compound & symmetry & system & method & remark & result & experimental value \\
\hline
ZrCuPdAl & F-43m & - & r2SCAN meta-GGA & - & electron-phonon coupling strength λ 0.539; electron mean free path at room temperature 4.511 nm & - \\
cubic Sc₆Mg₂N & No. 225 & - & DFT (PBEsol) & doubtful & electron-phonon coupling strength λ 0.150; electron mean free path at room temperature 6.752 nm & - \\
orthorhombic W₂TaTi & No. 47 & - & r2SCAN meta-GGA & - & electron-phonon coupling strength λ 0.804; electron mean free path at room temperature 3.892 nm & - \\
cubic AlYLaMg & No. 216 & - & r2SCAN meta-GGA & - & electron-phonon coupling strength λ 0.298; electron mean free path at room temperature 4.441 nm & - \\
Zr2MgIn & Pmmm & - & r2SCAN meta-GGA & - & electron-phonon coupling strength λ 0.312; electron mean free path at room temperature 6.744 nm & - \\
Ti2WAl3 & Cmmm & - & r2SCAN meta-GGA & - & electron-phonon coupling strength λ 0.411; electron mean free path at room temperature 5.685 nm & - \\
fluorite-type CoSi2 & Fm-3m & +3% biaxial strain in the (110) plane, other dimensions held & r2SCAN meta-GGA & - & electron-phonon coupling strength λ 0.449; electron mean free path at room temperature 8.966 nm & - \\
orthorhombic AgPtMo₂ & No. 25 & - & r2SCAN meta-GGA & - & electron-phonon coupling strength λ 0.421; electron mean free path at room temperature 6.395 nm & - \\
orthorhombic AlZnLu & No. 74 & in the unit cell of LaZnAl & DFT (PBEsol) & - & electron-phonon coupling strength λ 0.543; electron mean free path at room temperature 4.583 nm & - \\
Ti2C & P42/mnm & - & r2SCAN meta-GGA & - & electron-phonon coupling strength λ 0.382; electron mean free path at room temperature 4.585 nm & - \\
orthorhombic Ta₂ZrNbSi₂ & No. 42 & in the unit cell of HfZrTa₂Si₂ & r2SCAN meta-GGA & - & electron-phonon coupling strength λ 0.472; electron mean free path at room temperature 3.911 nm & - \\
orthorhombic ZnAu₄Hf & No. 65 & - & r2SCAN meta-GGA & - & electron-phonon coupling strength λ 0.426; electron mean free path at room temperature 8.514 nm & - \\
orthorhombic Ga₂Zr₃Ta & No. 42 & - & r2SCAN meta-GGA & - & electron-phonon coupling strength λ 0.438; electron mean free path at room temperature 4.005 nm & - \\
cubic InZnAuHf & No. 216 & - & DFT (PBEsol) & doubtful: two programs disagree under PBEsol & electron-phonon coupling strength λ 0.498 & - \\
orthorhombic Ni₄YSi & No. 65 & in the unit cell of YNi₄Al & DFT (PBEsol) & - & electron-phonon coupling strength λ 0.282; electron mean free path at room temperature 7.401 nm & - \\
cubic CuAuScMg & No. 216 & in the unit cell of MgScIrCu & DFT (PBEsol) & - & electron-phonon coupling strength λ 0.363; electron mean free path at room temperature 7.460 nm & - \\
orthorhombic SnZnZrAg & No. 47 & - & r2SCAN meta-GGA & - & electron-phonon coupling strength λ 0.281; electron mean free path at room temperature 11.29 nm & - \\
cubic GaLu₃N & No. 221 & in the unit cell of Sc₃GaN & DFT (PBEsol) & - & electron-phonon coupling strength λ 0.244; electron mean free path at room temperature 10.36 nm & - \\
platinum & - & ε_biax = +1% in the (110) plane & r2SCAN meta-GGA & - & electron-phonon coupling strength λ 0.709; electron mean free path at room temperature 4.964 nm & unstrained Pt (Fm-3m): electron–phonon coupling constant 0.6 (empirical, from tunnelling, Tc and specific heat) \\
cubic Cu₄CdCa & No. 216 & - & r2SCAN meta-GGA & - & electron-phonon coupling strength λ 0.378; electron mean free path at room temperature 8.721 nm & - \\
orthorhombic PtCa₂P & No. 38 & - & r2SCAN meta-GGA & - & electron-phonon coupling strength λ 0.664; electron mean free path at room temperature 3.066 nm & - \\
L21 AlZnCu₂ & No. 225 & - & DFT (PBEsol) & - & electron-phonon coupling strength λ 0.279; electron mean free path at room temperature 23.39 nm & - \\
cubic InAg₂Mg & No. 225 & - & r2SCAN meta-GGA & - & electron-phonon coupling strength λ 0.328; electron mean free path at room temperature 21.54 nm & - \\
La2NiCu3 & Pmm2 & - & DFT (PBEsol) & - & electron-phonon coupling strength λ 0.547; electron mean free path at room temperature 4.287 nm & - \\